DFT results

When Sc3Bi2AgSe8 (No. 160) is calculated with PBEsol, the incompressibility is 56 GPa. We ran HSE06 on Ru3Ga (No. 225) and found that its formation enthalpy is -0.07 eV atom⁻¹. We ran optB88-vdW on YZr2N3 (No. 139) and found that its atomic volume is 13.0 Å^3/atom. When ordered Ba0.5Sr0.5Bi5 (No. 12) is calculated with HISS (remark: doubtful: it relaxed to a cell whose proportions differ from the given one's by over 8%), the atomic volume is 35.1 Å^3/atom. We ran DD-r²SCANH on AuPS2 (No. 6) (+2% biaxial strain in the (100) plane, other dimensions held) and found that its calculated band gap Eg is 1.70 eV. When MgZnSSe (R3m) (at 1.5 GPa) is calculated with LDA, the atomic volume is 21.8 Å^3/atom. When high-temperature hexagonal BaAl2O4 (+3% uniaxial strain along [0001]) is calculated with HSE06, the a-axis lattice constant is 5.176 Å, the lattice parameter c is 9.154 Å, the volumetric mass density is 3.992 g/cc, the average distance from each atom to its closest neighbor is 1.923 Å, the minimum first-shell distance around O is 1.751 Å and the maximum distance from O to its first-shell neighbors is 1.772 Å. Measurements on unstrained BaAl2O4 (H2_8, P6322) find a = 5.22, c = 8.78 Å. Measurements on unstrained BaAl2O4 (P63) find a density of 3.99 g/cm³. When LaSBr (P4/nmm) is calculated with r²SCAN-L, the calculated Eg (direct) is 3.079 eV. We ran PBEsol on NaAg3TiS4 (P-43m) (remark: without LO-TO splitting) and found that its maximum zone-center phonon frequency (no LO-TO splitting) is 389 cm^-1. We ran r2SCAN on MgV4GaC2 (No. 187) and found that its average DOS within approximately ±0.2 eV of the Fermi level is 0.544 states/eV per atom. We ran rVV10 on Hf2ZrS3Se3 (No. 156) (at 1 GPa) and found that its frequency of the lowest Γ-point optical mode (negative values denote imaginary frequencies) is 21.86 cm^-1. We ran DSH on InHI (No. 71) and found that its calculated Eg (direct) is 2.394 eV. We ran MS-PBEl on CdMgSSe (R3m) (+1.5% biaxial strain in the (0001) plane) and found that its E(ε) − E(0) is 3.047 meV per atom and its average in-plane stress (tensile positive) is 1.329 GPa. When Ba2MgO3 (P-3m1) is calculated with rSCAN, the hole effective mass (harmonic mean over directions) is 1.037 m₀. When In2PbI6 (No. 146) is calculated with PBEsol, the a-axis lattice constant is 7.887 Å, the lattice parameter c is 20.14 Å, the volumetric mass density is 5.503 g/cc, the average distance from each atom to its closest neighbor is 3.000 Å and the mean nearest-neighbour distance of I is 2.926 Å. When CdAs2 (No. 98) is calculated with HSE06, the a-axis lattice constant is 8.062 Å, the lattice parameter c is 4.706 Å, the volumetric mass density is 5.694 g/cc, the average distance from each atom to its closest neighbor is 2.532 Å, the minimum first-shell distance around Cd is 2.727 Å and the maximum distance from Cd to its first-shell neighbors is 2.727 Å. Experiment gives CdAs2 (I4122) a = 7.95, c = 4.68 Å (tetragonal) and a density of 5.88 g/cm³ (tetragonal).